DFT results

Calculations on Cs3Sn2Br4Cl3 in Immm with r2SCAN + spin-orbit coupling yield a spin splitting ΔE_VB of 0.00 meV, a spin-splitting coefficient α_VB of 0.00 eV Å, a spin-splitting energy ΔE (CB) of 0.00 meV and a conduction-band spin-splitting constant α of 0.00 eV Å. With DFT (r2SCAN), we obtain for La3Co2Zn4 in C2/m a D(E_F) of 0.56 per eV per atom. Calculations on Sr4Sb6O19 in I23 with DFT (r2SCAN) yield a bulk modulus B_0 of 94 GPa. With DFT (r2SCAN), we obtain for Sc4CoAg in F-43m a V_zz(Co) of 6.40 ×10²¹ V/m², a η of the EFG at Co of 0.00, a magnitude of the Co quadrupole coupling constant of 65.0 MHz, a highest-frequency Co NQR line of 13.9 MHz, a V_zz(Ag) of -2.61 ×10²¹ V/m² and a η of the EFG at Ag of 0.00. With r2SCAN shifted to the HSE06 gap, we obtain for TlH2PO4 (thallous dihydrogen phosphate) in P2_1/c, No. 14 a zero-frequency electronic refractive index of 1.74, an electronic dielectric constant of 3.01, a refractive index at 589 nm of 1.76, an optical birefringence (λ → ∞) of 0.006, a birefringence Δn at 589 nm of 0.007 and an Abbe number of 41. Calculations on LaTa2Ru3 in P4/mmm with DFT (r2SCAN) yield an ε″ (interband, 3 eV) of 26 and an ε″ (interband, 5 eV) of 14. With DFT (r2SCAN), we obtain for Hf2Ni4AlSi3 in P-4m2, No. 115 a free-carrier plasma frequency of 4.53 eV, a root mean square (RMS) electron velocity on the Fermi surface of 4.76 ×10⁵ m/s, a ρ_0 × λ of 12.3 ×10⁻¹⁶ Ω m², a min. plasma freq. of 4.51 eV, a maximum plasma frequency of 4.58 eV and a resistivity–mean free path product along the best axis of 12.0 ×10⁻¹⁶ Ω m². With DFT (r2SCAN), we obtain for Pd4PtAg in Fddd, No. 70 a total DOS at the Fermi energy calculated with SOC of 1.21 per eV per atom.